Calculated properties

| Formula | Space group | Functional | Result |
|---|---|---|---|
| Nb4Li3NaO12 | Im-3 | r2SCAN shifted to the HSE06 gap | refractive index at long wavelengths 2.29; electronic permittivity 5.22; refractive index at 589 nm 2.39; Abbe number 16; onset of direct absorption at 1 per μm 3.91 eV; calculated onset above band gap 0.10 eV |
| PaAcSr2O6 | P2_1/c | r2SCAN shifted to the HSE06 gap | refractive index at long wavelengths 1.89; electronic permittivity 3.56; refractive index at 589 nm 1.92; birefringence at long wavelengths 0.027; birefringence at 589 nm 0.028; Abbe number 46 |
| C8H9N5O2S | P-1 | r2SCAN+rVV10 shifted to the HSE06 gap | refractive index at long wavelengths 1.78; electronic permittivity 3.16; refractive index at 589 nm 1.82; birefringence at long wavelengths 0.329; birefringence at 589 nm 0.363; Abbe number 25 |
| Ag2CsBr2F | P2_1/m | r2SCAN+rVV10 shifted to the HSE06 gap | refractive index at long wavelengths 1.94; electronic permittivity 3.75; refractive index at 589 nm 1.99; birefringence at long wavelengths 0.089; birefringence at 589 nm 0.106; Abbe number 23 |
| C10H10Cl2Cr2N2O6 | P2_1/c | r2SCAN+rVV10 shifted to the HSE06 gap | refractive index at long wavelengths 1.91; electronic permittivity 3.66; refractive index at 589 nm 1.98; birefringence at long wavelengths 0.202; birefringence at 589 nm 0.221; Abbe number 18 |
| La2O2Te | I4/mmm | r2SCAN shifted to the HSE06 gap with spin–orbit coupling | refractive index at long wavelengths 2.45; electronic permittivity 5.98; refractive index at 589 nm 2.62; birefringence at long wavelengths 0.142; birefringence at 589 nm 0.215; Abbe number 9.4 |
| UP2O7 | P1 | r2SCAN+U shifted to the HSE06 gap | refractive index at long wavelengths 1.60; electronic permittivity 2.57; refractive index at 589 nm 1.62; birefringence at long wavelengths 0.007; birefringence at 589 nm 0.008; Abbe number 47 |
| AcAs | Fm-3m | r2SCAN shifted to the HSE06 gap with spin–orbit coupling | refractive index at long wavelengths 3.80; electronic permittivity 14.4; refractive index at 589 nm 3.17; onset of direct absorption at 1 per μm 0.43 eV; calculated onset above band gap 0.15 eV; onset of direct absorption at 10 per μm 1.13 eV |
| C8H13NO3 | P-1 | r2SCAN+rVV10 shifted to the HSE06 gap | refractive index at long wavelengths 1.63; electronic permittivity 2.64; refractive index at 589 nm 1.64; birefringence at long wavelengths 0.156; birefringence at 589 nm 0.171; Abbe number 52 |
| Cu2GdO4 | C2/c | r2SCAN shifted to the HSE06 gap | refractive index at long wavelengths 2.62; electronic permittivity 6.89; refractive index at 589 nm 3.73; birefringence at long wavelengths 0.622; birefringence at 589 nm 1.059; onset of direct absorption at 1 per μm 1.88 eV |
| PuCuBaTe3 | Cmcm | r2SCAN+rVV10 shifted to the HSE06 gap | refractive index at long wavelengths 2.97; electronic permittivity 8.79; refractive index at 589 nm 2.96; birefringence at long wavelengths 0.268; birefringence at 589 nm 0.229; onset of direct absorption at 1 per μm 1.16 eV |
| Tl2CS3 | C2/c | r2SCAN+rVV10 shifted to the HSE06 gap | refractive index at long wavelengths 2.71; electronic permittivity 7.33; refractive index at 589 nm 3.11; birefringence at long wavelengths 0.364; birefringence at 589 nm 0.584; onset of direct absorption at 1 per μm 2.42 eV |